Within transition-state theory on optB88-vdW//r²SCAN+rVV10, the reaction [C4H9S]* + AlCl3 → Cl* + [C4H9S]AlCl2* at a full inhibitor layer of butanethiol (bound by BuSH → C4H9S* + ½ H2; 6.1 per nm²) on W (110), bare (1.48 nm² surface unit cell, gas-phase pressure of 10 Pa) (remark: not checked against measurements; from a constrained structure, not a true saddle; the top may be a constrained point on the way into the layer; with estimated vibrations) is found to have a lg(k/s⁻¹) for the reaction starting from the adsorbed state, 250 °C of -15.7.
Within transition-state theory on rev-vdW-DF2//r²SCAN+rVV10, the reaction [C7H7N]H* + Hf(NMe2)4 → [C7H7N]Hf(NMe2)3* + HNMe2 (Hf(NMe2)4 = tetrakis(dimethylamido)hafnium) at a full inhibitor layer of p-toluidine (bound by toluidine + OH* → C7H8N* + H2O; 4.2 per nm²) on amorphous HfO2 with 6.7×10¹⁴ OH/cm² (1.19 nm² surface unit cell, gas-phase pressure of 10 Pa) (remark: not checked against measurements; from a constrained structure, not a true saddle; one patch of a glass that a learned potential made; with estimated vibrations) is found to have a lg(k/s⁻¹) for the reaction starting from the adsorbed state, 250 °C of -38.8.
The reaction MoCl5 → MoCl4* + Cl* at a full inhibitor layer of benzoic acid (bound by PhCOOH + OH* → C7H5O2* + H2O; 4.5 per nm²), less one molecule per cell, on amorphous Al2O3 with 7.2 OH per nm² (1.11 nm² cell, gas at 10 Pa) was studied in transition-state theory on HSE06-D3(BJ)//r²SCAN+rVV10 (remark: not checked against measurements; from a constrained structure, not a true saddle; one patch of a glass that a learned potential made; the slab has a lower form; with estimated vibrations), where its lg(k/s⁻¹) for the reaction starting from the adsorbed state, 400 °C equals 0.4.
The reaction Ru(EtCp)2 → Ru(EtCp)* + EtCp* (Ru(EtCp)2 = bis(ethylcyclopentadienyl)ruthenium) at a full inhibitor layer of butyltrihydroxysilane (bound by Si(nBu)(OH)3 → SiC4H11O3* + ½ H2; 5.4 per nm²) on bare Cu(111) (1.48 nm² cell, gas at 10 Pa) was studied in transition-state theory on optB88-vdW//r²SCAN+rVV10 (remark: not checked against measurements; a surface atom is drawn up, over an unknown barrier; from a constrained structure, not a true saddle; the reference layer relaxed to a lower form; with estimated vibrations), where its lg(k/s⁻¹) for the reaction starting from the adsorbed state, 250 °C equals -26.5.
Within transition-state theory on optB88-vdW//r²SCAN+rVV10, the reaction Mo(CO)3(cht·H)* + H2 → MoH(CO)3* + cht·H2 on amorphous TiO2 with 4.1 OH per nm², carrying the product of O-H* + Mo(cht)(CO)3 → O-Mo(CO)3(cht·H)* (1.46 nm² cell, gas at 10 Pa) (remark: not checked against measurements; one patch of a glass that a learned potential made; with estimated vibrations) is found to have a lg(k/s⁻¹) for the reaction starting from the adsorbed state, 250 °C of 1.2.
The reaction HfCl4 → HfCl3* + Cl* at a full inhibitor layer of p-toluidine (bound by toluidine → C7H8N* + ½ H2; 1.9 per nm²), less one molecule per cell, on Ru (0001), bare (1.57 nm² surface unit cell, gas-phase pressure of 10 Pa) was studied in transition-state theory on rev-vdW-DF2//r²SCAN+rVV10 (remark: not checked against measurements; with estimated vibrations), where its lg(k/s⁻¹) for the reaction starting from the adsorbed state, 250 °C equals 12.6.
The reaction MoF6 → MoF4* + F* + F* at a full inhibitor layer of trimethoxy(propyl)silane (bound by Si(nPr)(OMe)3 → SiC5H13O2* + CH2O* + ½ H2; 2.0 per nm²) on Mo (110), bare (1.54 nm² surface unit cell, gas-phase pressure of 10 Pa) was studied in transition-state theory on optB88-vdW//r²SCAN+rVV10 (remark: not checked against measurements; from a constrained structure, not a true saddle; the adsorbed precursor is ionized, so this holds only at about one per cell; the inhibitors move aside, over an unknown barrier; the rate leaves out the wait in a deeper state, so may be far too fast; the top may be a constrained point on the way into the layer; with estimated vibrations), where its lg(k/s⁻¹) for the reaction starting from the adsorbed state, 400 °C equals 9.5.
The reaction Zr(NMe2)4 → Zr(NMe2)4* (between the inhibitors; Zr(NMe2)4 = tetrakis(dimethylamido)zirconium) at a full inhibitor layer of butanethiol (bound by BuSH + OH* → C4H9S* + H2O; 3.0 per nm²), less one molecule per cell, on hydroxylated m-ZrO2(-111) slab carrying 4.5 bridging OH per nm² (1.33 nm² surface unit cell, gas-phase pressure of 10 Pa) was studied in transition-state theory on HSE06-D3(BJ)//r²SCAN+rVV10 (remark: not checked against measurements; a lower path may exist; from a constrained structure, not a true saddle; the top may be a constrained point on the way into the layer; with estimated vibrations), where its lg(k/s⁻¹) for the reaction starting from the adsorbed state, 250 °C equals 7.4.
Within transition-state theory on ωB97M-V//r²SCAN+rVV10, the reaction Mo(CO)2(NO)* + H2 → MoH(CO)2(NO)* + H* (with that H on an atom that held the fragment) on β-Si3N4(0001) with 6.0 OH and 6.0 NH per nm², carrying the product of O-H* + Mo(MeCp)(CO)2(NO) → O-Mo(CO)2(NO)* + MeCpH (1.50 nm² cell, gas at 10 Pa) (remark: not checked against measurements; the precursor's own reaction is doubtful; the slab has a lower form; with estimated vibrations) is found to have a lg(k/s⁻¹) for the reaction starting from the adsorbed state, 250 °C of 2.0.
Within transition-state theory on optB88-vdW//r²SCAN+rVV10, the reaction Si(OH)(OtBu)3 → C12H27O4Si* + H* (by O-H scission, and then H2O leaves to the gas; Si(OH)(OtBu)3 = tris(tert-butoxy)(hydroxy)silane) at a full inhibitor layer of (dimethylamino)trimethylsilane (bound by SiMe3(NMe2) + H* → SiC3H9* + C2H7N; 2.8 per nm²) on amorphous SiO2 with 4.1×10¹⁴ OH/cm² (1.45 nm² surface unit cell, gas-phase pressure of 10 Pa) (remark: not checked against measurements; a higher saddle may lie on the way; an unconfirmed saddle; one patch of a glass that a learned potential made; the slab has a lower form; with estimated vibrations) is found to have a lg(k/s⁻¹) for the reaction starting from the adsorbed state, 250 °C of -14.9.
The reaction O-H* + HfCp(NMe2)3 → O-Hf(NMe2)3* + CpH (with further changes of bonds; HfCp(NMe2)3 = (cyclopentadienyl)tris(dimethylamido)hafnium) on hydroxylated rutile SnO2(110), with 4.7 terminal OH and 4.7 bridging OH per nm² (1.29 nm² cell, gas at 10 Pa) was studied in transition-state theory on rev-vdW-DF2//r²SCAN+rVV10 (remark: this method missed its lab check on sticking probabilities; a higher saddle may lie on the way; a lower path may exist; an electron probably moves on adsorption; sensitive to the slab's thickness; with estimated vibrations), where its lg(k/s⁻¹) for the reaction starting from the adsorbed state, 250 °C equals 0.3.
The reaction Ru(cymene)(chd) → Ru(chd)* + cymene* (Ru(cymene)(chd) = (1,3-cyclohexadiene)(p-cymene)ruthenium) at a full inhibitor layer of bis(dimethylamino)dimethylsilane (bound by SiMe2(NMe2)2 → SiC4H12N* + C2H6N*; 1.1 per nm²), less one molecule per cell, on clean TiN(100) (1.78 nm² surface unit cell, gas-phase pressure of 10 Pa) was studied in transition-state theory on rev-vdW-DF2//r²SCAN+rVV10 (remark: not checked against measurements; from a constrained structure, not a true saddle; with estimated vibrations), where its lg(k/s⁻¹) for the reaction starting from the adsorbed state, 250 °C equals -10.3.
Within transition-state theory on HSE06-D3(BJ)//r²SCAN+rVV10, the reaction RuCpEt(CO)2 → Ru(C5H5)(CO)2* + Et* (RuCpEt(CO)2 = dicarbonyl(cyclopentadienyl)(ethyl)ruthenium) on model of the native oxide film on cobalt, wurtzite CoO(0001) with bridging OH at a surface density of 5.7 nm⁻² (1.40 nm² surface unit cell, gas-phase pressure of 10 Pa) (remark: r2SCAN+rVV10 missed its lab check on sticking probabilities; a lower path may exist; the saddle may be that of another motion; with estimated vibrations) is found to have a lg(k/s⁻¹) for the reaction starting from the adsorbed state, 250 °C of -9.4.
The reaction O-[C3H9Si]* + Ru(EtCp)2 → O-Ru(EtCp)* + [C3H9Si]EtCp (Ru(EtCp)2 = bis(ethylcyclopentadienyl)ruthenium) at a full inhibitor layer of (dimethylamino)trimethylsilane (bound by SiMe3(NMe2) + H* → SiC3H9* + C2H7N; 2.5 per nm²), less one molecule per cell, on amorphous-like RuO2 layer on Ru(0001) with 3.8 surface OH per nm² (modelling Ru's native oxide) (1.57 nm² surface unit cell, gas-phase pressure of 10 Pa) was studied in transition-state theory on rev-vdW-DF2//r²SCAN+rVV10 (remark: not checked against measurements; a structure isn't fully relaxed; from a constrained structure, not a true saddle; its electronic state is in doubt; one patch of a glass that a learned potential made; other bonds change too; with estimated vibrations), where its lg(k/s⁻¹) for the reaction starting from the adsorbed state, 250 °C equals -20.9.
The reaction O-H* + Hf(NMe2)4 → O-Hf(NMe2)3* + HNMe2 (Hf(NMe2)4 = tetrakis(dimethylamido)hafnium) at a full inhibitor layer of butanethiol (bound by BuSH + OH* → C4H9S* + H2O; 5.8 per nm²) on OH-terminated hexagonal La2O3(0001) at a coverage of 10.0 OH nm⁻² (1.20 nm² surface unit cell, gas-phase pressure of 10 Pa) was studied in transition-state theory on ωB97M-V//r²SCAN+rVV10 (remark: not checked against measurements; from a constrained structure, not a true saddle; the slab has a lower form; the surface has many forms, and lower ones may exist; with estimated vibrations), where its lg(k/s⁻¹) for the reaction starting from the adsorbed state, 250 °C equals -95.6.